Computed values

HSE06 on r²SCAN geometries predicts that an O atom (bonded to 1 In and 2 Zn at 1.86 to 2.05 Å) in amorphous InGaZnO4 of low density (5.24 g/cm³) (defect-free, quenched sample 3) (remark: such values missed their lab check; a learned potential made the glass) has a C_Q (e²qQ/h) of ¹⁷O of 4.64 MHz.